Simulation summary

crystal  space group  system  theory  result
GdPtP  P-6m2  -  PBEsol+SOC  N(E) within ~0.2 eV of EF 0.406 states/eV per atom; maximum local spin moment 6.752 μ_B; maximum magnitude of the site-projected orbital moment 0.052 μ_B
(100)-oriented TaWO4 surface  Pmn2_1  8.3 Å film  HSE06  N(E) within ~0.2 eV of EF 0.168 states/eV per atom